At the MEAM (force field) level, Mn3CoNi12 (P4/mmm) shows a stiffness matrix element C44 of 100.9 GPa, a Hill-averaged Poisson ratio of 0.315, a longitudinal wave speed cL in a polycrystal of 5.730 km s⁻¹, a transverse wave speed cT in a polycrystalline solid of 2.981 km s⁻¹ and a Debye temperature from elastic constants of 443.7 K. At the rVV10 level, Sc2BiSbTe6 (Cm) (remark: without LO-TO splitting) shows a highest-frequency Γ mode without LO–TO splitting of 218 cm-1. At the r²SCAN+D3(BJ) level, CH4N2Se (Pnma) shows a hole effective mass (harmonic mean over directions) of 1.119 m_0. At the HSE06+D3 level, C6H5NO3 (P21/m) (at 2 GPa) shows a maximum first-shell bond length around carbon of 1.491 Å and a volumetric change of -10.15 %. At the MS-B86bl level, HfTi2PdNi3Sb4 (Pm) shows a density of states within about 0.4 eV of the Fermi energy of 0.452 states/eV per atom. At the HSE03 level, bcc Cu shows a theoretical VBM–CBM gap of 0.00 eV. As measured, Cu (Fm-3m) has a band gap of 0 eV (a metal, no gap). At the r2SCAN meta-GGA level, PtIr3Ge2 (P-6m2) shows a volume per atom of 14.6 Å³ per atom. According to DD-r²SCANH, Pb2MoO5 (I4mm) has a theoretical minimum direct band gap of 4.311 eV.